First-principles data

With harmonic transition-state theory on RPBE//rev-vdW-DF2, we obtain for the surface reaction HCOOH_ads → HCOO_ads + H_ads on Mo(110) with 7.1 × 10¹⁴ cm⁻² of preadsorbed F (1.12 nm² cell) (remark: the layer rearranges into a higher form than its reference, and a lower one may exist; further bonds break past the saddle) a log10 of the forward rate constant in s⁻¹ (200 °C) of 6.6, a log10 of the forward rate constant in s⁻¹ (300 °C) of 7.7, a log10 of the forward rate constant in s⁻¹ (400 °C) of 8.6 and a log10 of the backward rate constant in s⁻¹ (300 °C, per site at unit coverages) of 0.6. Calculations on gaseous AlBr3(PMe3) (name: tribromo(trimethylphosphine)aluminium) with ωB97M-V without VV10//ωB97X-D3(BJ) (remark: not checked against measurements) yield a mean static electronic polarizability of 22.5 Å³. Calculations on HfCl4 adsorbed on a full inhibitor layer of methanesulfonic acid (bound by MeSO3H + OH* → CH3SO3* + H2O; 3.4 per nm²) on amorphous SiO2 with 4.1 OH per nm² (1.45 nm² cell, gas at 10 Pa) with transition-state theory on r2SCAN+rVV10 (remark: not checked against measurements; one patch of a glass that a learned potential made; the slab has a lower form; with estimated vibrations) yield a log10 of the equilibrium fractional coverage by the intact molecule, ignoring reactions (250 °C) of -2.2. Calculations on a free-standing (101) slab of polar orthorhombic (Pca21) Hf0.5Zr0.5O2 with 6 cation layers (polar axis c, Hf and Zr in alternate planes, with 3 H2O taken up on each face and 1 × (H⁺ taken off on the positive face and H⁺ added on the negative face) per 37 Å² cell) with r2SCAN+rVV10 (remark: not checked against measurements) yield a mean bond length of O bound to 3 cations (at the polarization's negative face) of 2.13 Å, a mean Bader charge of O bound to 3 cations (at the polarization's negative face) of -1.32 e, a mean bond length of OH bound to 1 cation (at the polarization's negative face) of 2.20 Å, a mean Bader charge of OH bound to 1 cation (at the polarization's negative face) of -0.70 e, a mean bond length of OH bound to 2 cations (at the polarization's negative face) of 2.20 Å and a mean Bader charge of OH bound to 2 cations (at the polarization's negative face) of -0.71 e. With HSE06 hybrid DFT, we obtain for O vacancy in the vicinity of the a-In2O3/a-HfO2 interface (2.4 Å into the amorphous In2O3 from interface 1, total charge +2, reaction: H in the O vacancy + H on a nearby anion → the vacancy + H2) (remark: one path at one site in one model; an end point may not be fully relaxed; may include a change elsewhere in the stack; the reactants have a lower arrangement; not checked against measurements) a forward barrier of 1.32 eV and a reaction energy (final less initial state) of 1.06 eV. With HSE06 hybrid DFT, we obtain for F(i) in zincblende Si0.5Ge0.5 (an ordered alloy, charge 0, spin 1/2, about Cs symmetry, nucleus: Si with 4 Ge at 2.40 to 2.41 Å, 5.99 Å from the atom with the most spin, mean of 6 alike) (remark: this charge is never the stable one; the isotropic part lacks core polarization) a principal ²⁹Si hyperfine value (smallest in size) of -10.2 MHz, a principal ²⁹Si hyperfine value (middle in size) of -10.6 MHz and a principal ²⁹Si hyperfine value (largest in size) of -12.0 MHz. Calculations on the gas-phase dissociative electron attachment e⁻ + HfCl(NMe2)2 → HfCl(NMe2)⁻ + NMe2 with r2SCAN-D4//ωB97X-D3(BJ) (remark: not checked against measurements) yield a thermochemical threshold energy at 0 K of 3.36 eV. Calculations on tetragonal (P42/nmc) HfO2 with Sn on 3.12% of the cation sites and uncompensated vacancies on 1.56% of the O sites (stress-free, one quasi-random Hf31SnO63 cell) with DFT-LDA (remark: not checked against measurements) yield a shortest edge of the pseudocubic cell of 5.008 Å, a middle edge of the pseudocubic cell of 5.008 Å and a longest edge of the pseudocubic cell of 5.109 Å.